Simulation summary

Within DFT-r2SCAN, InGa$_2$Ge$_3$ (space group Cm, #8) is found to have a crystallographic density D$_x$ of 5.87 g/cm^3, a decomposition energy ΔE$_d$ (compound minus competing phases) of 47 meV per atom, an energy of cohesion of 3.24 eV atom⁻¹ and an electronic density of states at the Fermi level N(E$_F$) of 0.21 per eV per atom. La$_2$Ru$_3$Ge (space group R$\bar{3}$m, #166) was studied in DFT-PBEsol, where its crystallographic density D$_x$ equals 9.89 g/cm^3, its decomposition energy ΔE$_d$ (compound minus competing phases) equals 48 meV per atom and its electronic density of states at the Fermi level N(E$_F$) equals 0.95 per eV per atom. Within DFT-r2SCAN, Ca$_2$Mg$_3$CdNiS$_7$ (space group R$\bar{3}$m, #166) is found to have a crystallographic density D$_x$ of 3.44 g/cm^3, a decomposition energy ΔE$_d$ (compound minus competing phases) of 73 meV per atom and an energy of cohesion of 4.08 eV atom⁻¹. Within DFT-r2SCAN, Co$_6$Ni$_2$B (space group P4/mmm, #123) is found to have a crystallographic density D$_x$ of 8.34 g/cm^3, a decomposition energy ΔE$_d$ (compound minus competing phases) of 201 meV per atom, an energy of cohesion of 4.77 eV atom⁻¹ and an electronic density of states at the Fermi level N(E$_F$) of 0.77 per eV per atom. AlNb$_3$O$_6$ (space group P$\bar{1}$, #2) was studied in DFT-r2SCAN, where its crystallographic density D$_x$ equals 6.09 g/cm^3 and its energy of cohesion equals 6.59 eV atom⁻¹. HfCuGeAs (space group P4/nmm, #129) was studied in DFT-r2SCAN, where its crystallographic density D$_x$ equals 9.89 g/cm^3, its energy of cohesion equals 4.81 eV atom⁻¹ and its electronic density of states at the Fermi level N(E$_F$) equals 0.127 per eV per atom. BaPt5In2 (space group Pnma) was studied in DFT-r2SCAN, where its crystallographic density D$_x$ equals 13.53 g/cm^3, its decomposition energy ΔE$_d$ (compound minus competing phases) equals 60 meV per atom, its energy of cohesion equals 5.03 eV atom⁻¹ and its electronic density of states at the Fermi level N(E$_F$) equals 0.36 per eV per atom. Within DFT-r2SCAN, FeTiN2 (space group R-3m) (no spin) is found to have a crystallographic density D$_x$ of 6.40 g/cm^3, an energy of cohesion of 5.64 eV atom⁻¹ and an electronic density of states at the Fermi level N(E$_F$) of 0.046 per eV per atom. Mn$_2$ScWO$_6$ (space group P1, #1) was studied in r²SCAN+U, where its crystallographic density D$_x$ equals 6.25 g/cm^3 and its decomposition energy ΔE$_d$ (compound minus competing phases) equals 44 meV per atom. LaAlSiS$_5$ (space group P2$_1$2$_1$2$_1$, #19) was studied in r²SCAN+rVV10, where its crystallographic density D$_x$ equals 3.45 g/cm^3, its decomposition energy ΔE$_d$ (compound minus competing phases) equals 19 meV per atom and its energy of cohesion equals 5.01 eV atom⁻¹. AlZr$_3$N$_5$ (space group Cmcm, #63) was studied in DFT-r2SCAN, where its crystallographic density D$_x$ equals 6.00 g/cm^3, its decomposition energy ΔE$_d$ (compound minus competing phases) equals 120 meV per atom and its energy of cohesion equals 6.60 eV atom⁻¹. Sr2Os2O7 (space group Fd-3m) was studied in DFT-r2SCAN, where its crystallographic density D$_x$ equals 7.73 g/cm^3, its decomposition energy ΔE$_d$ (compound minus competing phases) equals 57 meV per atom and its energy of cohesion equals 5.54 eV atom⁻¹. Within r²SCAN+rVV10, PdGa$_2$Se$_4$ (space group Pnnm, #58) is found to have a crystallographic density D$_x$ of 5.49 g/cm^3, a decomposition energy ΔE$_d$ (compound minus competing phases) of -3 meV per atom and an energy of cohesion of 3.65 eV atom⁻¹. RbCuCoO$_2$ (space group P$\bar{4}$2$_1$m, #113) was studied in r²SCAN+U, where its crystallographic density D$_x$ equals 4.74 g/cm^3 and its decomposition energy ΔE$_d$ (compound minus competing phases) equals 151 meV per atom. Within DFT-r2SCAN, RuAl$_2$Si (space group Pmma, #51) is found to have a crystallographic density D$_x$ of 5.00 g/cm^3, a decomposition energy ΔE$_d$ (compound minus competing phases) of 155 meV per atom, an energy of cohesion of 4.96 eV atom⁻¹ and an electronic density of states at the Fermi level N(E$_F$) of 0.31 per eV per atom. Ti3NbGe2 (space group P63/mcm) was studied in DFT-r2SCAN, where its crystallographic density D$_x$ equals 6.53 g/cm^3, its decomposition energy ΔE$_d$ (compound minus competing phases) equals 266 meV per atom, its energy of cohesion equals 5.10 eV atom⁻¹ and its electronic density of states at the Fermi level N(E$_F$) equals 0.70 per eV per atom. Within DFT-r2SCAN, MgPt$_3$O$_4$ (space group Cmmm, #65) is found to have a crystallographic density D$_x$ of 11.03 g/cm^3, a decomposition energy ΔE$_d$ (compound minus competing phases) of 133 meV per atom and an energy of cohesion of 4.78 eV atom⁻¹. Within r²SCAN+rVV10, ZnGa2As2 (space group R-3m) is found to have a crystallographic density D$_x$ of 4.83 g/cm^3, a decomposition energy ΔE$_d$ (compound minus competing phases) of 187 meV per atom, an energy of cohesion of 2.94 eV atom⁻¹ and an electronic density of states at the Fermi level N(E$_F$) of 0.04 per eV per atom. LaFeN2 (space group I-42d) was studied in DFT-r2SCAN, where its crystallographic density D$_x$ equals 6.46 g/cm^3 and its energy of cohesion equals 5.31 eV atom⁻¹. Ba$_2$Sr$_3$O$_5$ (space group P$\bar{3}$m1, #164) was studied in DFT-r2SCAN, where its crystallographic density D$_x$ equals 5.47 g/cm^3, its decomposition energy ΔE$_d$ (compound minus competing phases) equals 22 meV per atom and its energy of cohesion equals 5.23 eV atom⁻¹. Nb$_2$Cr$_3$C$_4$ (space group R$\bar{3}$m, #166) was studied in DFT-r2SCAN, where its crystallographic density D$_x$ equals 6.72 g/cm^3, its decomposition energy ΔE$_d$ (compound minus competing phases) equals 45 meV per atom, its energy of cohesion equals 6.22 eV atom⁻¹ and its electronic density of states at the Fermi level N(E$_F$) equals 0.17 per eV per atom. Zn$_3$NiTe$_5$ (space group P3m1, #156) was studied in r²SCAN+rVV10, where its crystallographic density D$_x$ equals 6.28 g/cm^3, its decomposition energy ΔE$_d$ (compound minus competing phases) equals 112 meV per atom, its energy of cohesion equals 2.82 eV atom⁻¹ and its electronic density of states at the Fermi level N(E$_F$) equals 0.30 per eV per atom. Measurements on CsHF2 (I4/mcm) find a density of 3.86 g/cm³ (tetragonal, 298 K). Within DFT-r2SCAN, alpha-caesium bifluoride (space group I4/mcm, #140) is found to have a crystallographic density D$_x$ of 3.91 g/cm^3, a decomposition energy ΔE$_d$ (compound minus competing phases) of -46 meV per atom and an energy of cohesion of 3.61 eV atom⁻¹. Within r²SCAN+rVV10, ZrVTe$_4$ (space group P$\bar{1}$, #2) is found to have a crystallographic density D$_x$ of 6.16 g/cm^3, a decomposition energy ΔE$_d$ (compound minus competing phases) of 154 meV per atom, an energy of cohesion of 4.14 eV atom⁻¹ and an electronic density of states at the Fermi level N(E$_F$) of 0.36 per eV per atom.